{"compound": "reduced-density amorphous InGaZnO4 (ρ = 5.53 g cm⁻³)", "system": "O atom (bonded to 1 Ga and 3 Zn at 1.96 to 2.11 Å), no defects, quench #3", "method": "LAK on r²SCAN geometries", "remark": "such values missed their lab check; a learned potential made the glass", "¹⁷O NMR quadrupolar coupling parameter C_Q [MHz]": 1.65}